Calculated properties

crystal  space group  case  theory  remark  ΔEf [eV per atom]  experimental value
InAl2PtSr3Ge2  Amm2  -  rMS-RPBEl  doubtful: it includes the strain energy of another functional's geometry  -0.56  -
MoBa3N3  Cmcm  -  MACE-MPA-0 (machine-learned potential)  -  -0.65  -
ordered CdS0.4Se0.4Te0.2  C2/m  -  GGA-PBEsol  -  -0.45  -
ordered In0.375Al0.625As0.375Sb0.625  R3m  -  HSE  doubtful: it includes the strain energy of another functional's geometry  -0.31  -
Ge2CdS2Te  P-3m1  -  GGA-PBEsol  -  -0.26  -
Ni2PdPt2Co3  Pmmm  -  SevenNet-0 (machine-learned potential)  -  -0.04  -
W2NbTa3C3  P3m1  -  GGA-PBEsol  -  -0.47  -
YBiIn2O6  P-6m2  -  r²SCAN  -  -2.19  -
Hg3Pb2Se2Te3  C2/m  -  DFT-LDA  doubtful: it includes the strain energy of another functional's geometry  -0.26  -
Rh3CoAs4S4  R3  -  DFT-LDA  doubtful: it includes the strain energy of another functional's geometry  -0.75  -
HfCu2Te3  Imm2  -  r2SCAN+SOC  doubtful: it includes the strain energy of another functional's geometry  -0.34  -
IrAgS2  P-3m1  -  GGA-PBEsol  -  -0.20  -
Pb2SrTe3  P-3m1  -  HSE  -  -0.95  -
NbSc2LiO6  R3  -  r²SCAN  -  -3.33  -
Rh3RuZr2Hf2  P1  -  r²SCAN  -  -0.84  -
Zr4MgSr3O12  P-42m  -  r²SCAN  -  -3.48  -
ReFeCoGe  F-43m  -  r²SCAN  -  0.23  -
ordered LiIn0.5Ga0.5Te2  I-42m  -  HSE  doubtful: it includes the strain energy of another functional's geometry  -0.75  -
Lu3Ru2Al  P4/mmm  -  GGA-PBEsol  -  -0.44  -
ordered TiS0.5Se1.5  P2/m  -  r2SCAN+rVV10  doubtful: it includes the strain energy of another functional's geometry  -1.23  -
Sn2MgPbS4  Cmmm  -  r²SCAN  -  -0.74  -
Pb2AuNi9  P4/mmm  -  GGA-PBEsol  -  0.12  -
Mo2RuCo5  Amm2  -  DFT-LDA  doubtful: it includes the strain energy of another functional's geometry  -0.13  -
SrCaPt2Al6  Amm2  -  DFT-LDA  doubtful: it includes the strain energy of another functional's geometry  -0.70  -
MnGeO3  R32  -  HSE  not the ground state  -1.73  -
AlKSeS  P-1  P-1 site ordering, fraction of unlike pairs = 43%  PET-OMAD-S (machine-learned potential)  -  -1.19  -
ZnIr3Mo2  P4/mmm  -  DFT-LDA  doubtful: it includes the strain energy of another functional's geometry  -0.31  -
YPb2  Cmcm  -  SCAN  doubtful: it includes the strain energy of another functional's geometry  -0.59  YPb2 (phase not stated): formation enthalpy -111.7 kJ/mol (direct isoperibol calorimetry)
PtZrSb  Pnma  -  GGA-PBEsol  -  -0.79  -
Hg3SiS2F6  P-3m1  -  rev-vdW-DF2  -  -1.84  -
SnCd2S2Te  P3m1  -  SCAN  doubtful: it includes the strain energy of another functional's geometry  -0.44  -
ZrPdAuTl  F-43m  -  PET-OMat-S (machine-learned potential)  -  -0.34  -